Computed values

TlCuOsCl6 [C2, monoclinic] by r2SCAN+rVV10 shifted to the HSE06 gap → optical absorption coefficient for vertical transitions at a wavelength of 589 nm 3.2 per μm
Ti2CoNiIr2Al2 [P-4m2] by r2SCAN + SOC → magnetocrystalline anisotropy coefficient -0.70 MJ/m³, magneto-crystalline anisotropy energy E_MCA -0.47 meV per magnetic atom
La2(CN2)3 [C2/m], at 300 K by DFT (r2SCAN) → lattice thermal conductivity 6.0 W/m-K, lattice thermal conductivity without isotope scattering 6.0 W/m-K, lattice thermal conductivity at a grain size of 100 nm 4.3 W/m-K, thermal diffusivity α (lattice only) 3.2 mm²/s, heat-capacity-weighted anharmonic linewidth-to-frequency ratio in percent 1.8
(C6H6O2)(C10H2N4) [P-1, triclinic] by r2SCAN+rVV10 shifted to the HSE06 gap → optical absorption coefficient for vertical transitions at a wavelength of 589 nm 5.1 per μm
lacunar spinel GaMo4S8 [F-43m, cubic], r2SCAN-optimized structure by G₀W₀@r2SCAN with spin-orbit coupling → calculated energy gap 0.53 eV
CaYAg [I4mm, tetragonal] by DFT (r2SCAN) → energy above the convex hull 69 meV per atom, E_coh 3.18 eV/atom, electronic density of states at the Fermi level N(E_F) 0.69 per eV per atom, Sommerfeld constant without mass enhancement 4.86 mJ/(mol K²)
Ti2MnCoRh2Ga2 [P-4m2] by DFT (r2SCAN) → stiffness constant D in the magnon dispersion E = Dq² 1690 meV Å², exchange stiffness parameter 10 pJ/m
ZrCl3 [P6_3/mcm, hexagonal] by hybrid DFT (HSE06) (remark: in its own antiferromagnetic order) → total magnetic moment per atom 0.00 μB/atom
Fe4NiIr [P21/m], 193Ir Mössbauer spectrum by DFT (r2SCAN) → ΔE_Q(Ir) 0.44 mm/s, EFG V_zz (Ir) 2.76 ×10²¹ V/m², η of the EFG at Ir 0.46
K3YSb2Te6 [C2/m, monoclinic] by r2SCAN+rVV10 shifted to the HSE06 gap → optical absorption coefficient for vertical transitions at a wavelength of 589 nm 6.9 per μm
ordered Mg0.25Hg0.75Br2 [R-3m, rhombohedral] by r2SCAN+rVV10 → Hg quadrupolar coupling constant C_Q (absolute value) 29.5 MHz, position of the highest-frequency peak in the mercury NQR spectrum 14.8 MHz
SmPuN2Br [P2_1/m, monoclinic] by DFT (r2SCAN) → absolute local spin moment on Pu with SOC included and 4f moments omitted 3.32 Bohr magnetons
MoO2 [P-421m] by DFT (r2SCAN) → energy above the convex hull 33 meV per atom, E_coh 5.85 eV/atom, electronic density of states at the Fermi level N(E_F) 0.19 per eV per atom, Sommerfeld constant without mass enhancement 1.35 mJ/(mol K²), calculated density 6.43 g/cm^3 [observed: MoO2 (P21/c): cohesive energy = 6.03 eV per atom (heats of formation), density = 6.534 g/cm³]
BaIr4Ge6 [I-42m, tetragonal], 193Ir Mössbauer resonance by DFT (r2SCAN) → ΔE_Q(Ir) 2.02 mm/s, EFG V_zz (Ir) 12.9 ×10²¹ V/m², η of the EFG at Ir 0.29
Y2AgAu2 [P4/mbm, tetragonal], 197Au Mössbauer resonance by DFT (r2SCAN) → ΔE_Q(Au) 1.86 mm/s, EFG V_zz (Au) 17.4 ×10²¹ V/m², η of the EFG at Au 0.24
bcc Li by vdW-DF2 → bulk modulus B 15 GPa [observed: bulk modulus = 11.6 GPa (bcc, 298 K)]
La3Ir2Pd2Sn4 [Immm, orthorhombic], 193Ir Mössbauer resonance by DFT (r2SCAN) → ΔE_Q(Ir) -0.89 mm/s, EFG V_zz (Ir) -5.44 ×10²¹ V/m², η of the EFG at Ir 0.60
HfCoIr [Imma, orthorhombic] by DFT (r2SCAN) → EFG V_zz (Hf) -2.36 ×10²¹ V/m², η of the EFG at Hf 0.35, Hf quadrupolar coupling constant C_Q (absolute value) 192 MHz, position of the highest-frequency peak in the hafnium NQR spectrum 40.6 MHz, η of the EFG at Co 0.13
BaSe3(101) on top of Bi2O3(10-1) by r2SCAN+rVV10 with HSE06 band edges → conduction-band edge of the film above that of the substrate -0.37 eV
PdAgAu [C2/m, monoclinic], 197Au Mössbauer resonance by DFT (r2SCAN) → ΔE_Q(Au) 0.57 mm/s, EFG V_zz (Au) 5.32 ×10²¹ V/m², η of the EFG at Au 0.24
HfNbIr2 [P4/mmm, tetragonal], 193Ir Mössbauer resonance by DFT (r2SCAN) → ΔE_Q(Ir) 0.29 mm/s, EFG V_zz (Ir) 1.88 ×10²¹ V/m², η of the EFG at Ir 0.00
MgIrSn [P4/nmm, tetragonal], 193Ir Mössbauer resonance by DFT (r2SCAN) → ΔE_Q(Ir) 0.30 mm/s, EFG V_zz (Ir) 1.94 ×10²¹ V/m², η of the EFG at Ir 0.00
NbVO4 [P2/c, monoclinic] by r2SCAN + SOC → orbital moment of V with magnetisation in the [1 0 0.87] direction -0.039 Bohr magnetons
Au2ZrSn [I4/mmm], 197Au Mössbauer spectrum by DFT (r2SCAN) → ΔE_Q(Au) -0.64 mm/s, EFG V_zz (Au) -6.04 ×10²¹ V/m², η of the EFG at Au 0.00